Calculated properties

Formula	Symmetry	Case	Method	Remark	Substitutional energy [eV]
orthorhombic intermetallic Ti$_2$NbCo$_6$Al$_3$	Pmm2, orthorhombic	Ta atom occupying a Ti lattice site (next to 4 Al and 8 Co), 1 in 8	GAM	doubtful: it includes the strain energy of another functional's geometry	0.86